Calculated properties

formula; symmetry; system; method; remark; substitution energy [eV]
Hf4S8Te2Zr; P3m1, #156; Se_{S} center (site 2 of 8), 1-in-24 replacement; SCAN+rVV10; doubtful: it includes the strain energy of another functional's geometry; 0.53
W2MoVS8; Imm2; As substituting for S (site 3 of 4), 1 in 16; MACE-MPA-0 (machine-learned potential); doubtful: it includes the strain energy of another functional's geometry; 1.62